DFT results

[optB88-vdW on rev-vdW-DF2 geometries] bare W(110), ordered monolayer of the thiol C6H6S (R-SH → RS* + ½ H2, R = phenyl), 4.04 molecules per nm², 2 per cell (remark: this kind of calculation missed its lab check; such changes were mostly too negative; noisy by about 0.05 eV): change in work function after coating (Δφ) = -1.87 eV
[optB88-vdW on rev-vdW-DF2 geometries] bare Cu(111) surface, ordered monolayer of the carboxylic acid C13H26O2 (R-COOH → RCOO* + ½ H2, R = dodecyl), 5.21 × 10¹⁴ molecules/cm², 2 per cell (remark: this kind of calculation missed its lab check; such changes were mostly too negative; noisy by about 0.05 eV): change in work function after coating (Δφ) = -1.01 eV
[r2SCAN+rVV10 on rev-vdW-DF2 geometries] bare α-Al2O3(0001), ordered monolayer of the thiol C11H24OS (R-SH → RS* + H*, R = 11-hydroxyundecyl, H* on a surface anion), 3.41 molecules per nm², 2 per cell (remark: this kind of calculation missed its lab check; such changes were mostly too negative): ΔΦ (vacuum level shift, no band bending) = 1.18 eV
[optB88-vdW on rev-vdW-DF2 geometries] clean Cu2O(111), ordered monolayer of the alcohol C10H5F17O (R-OH → RO* + H*, R = 1H,1H,2H,2H-perfluorodecyl, H* on a surface anion), 2.15 × 10¹⁴ molecules/cm², 2 per cell (remark: this kind of calculation missed its lab check; such changes were mostly too negative; a non-stoichiometric surface may be more stable; protons moved, so the layer isn't quite the equation's product; includes a rearrangement of the surface): ΔΦ (vacuum level shift, no band bending) = -1.02 eV
[r2SCAN+rVV10 on rev-vdW-DF2 geometries] (2×1)-reconstructed Si(100) surface with each dimer atom capped by a single H, ordered monolayer of the alkene C12H7F17 (Si-H* + R-CH=CH2 → Si-CH2CH2R*, R = 1H,1H,2H,2H-perfluorodecyl), 3.38 × 10¹⁴ molecules/cm², 2 per cell (remark: this kind of calculation missed its lab check; such changes were mostly too negative): ΔΦ (vacuum level shift, no band bending) = 0.68 eV
[r2SCAN+rVV10 on rev-vdW-DF2 geometries] clean TiN(100), ordered monolayer of the amine C8H19N (R-NH2 → RNH2*, R = octyl), 3.2 × 10¹⁴ molecules/cm², 2 per cell (remark: this kind of calculation missed its lab check; such changes were mostly too negative): change in work function after coating (Δφ) = -1.40 eV
[rev-vdW-DF2] bare Ag(111), ordered monolayer of the thiol C4H10S (R-SH → RS* + ½ H2, R = butyl), 5.56 molecules per nm², 2 per cell (remark: this kind of calculation missed its lab check; without the metal adatoms that real thiolates bind; such changes were mostly too negative): change in work function after coating (Δφ) = -0.96 eV
[optB88-vdW on rev-vdW-DF2 geometries] bare Ru(0001) surface, ordered monolayer of the carboxylic acid C3H6O2 (R-COOH → RCOO* + ½ H2, R = ethyl), 5.29 × 10¹⁴ molecules/cm², 1 per cell (remark: this kind of calculation missed its lab check; such changes were mostly too negative; noisy by about 0.05 eV): change in work function after coating (Δφ) = -1.76 eV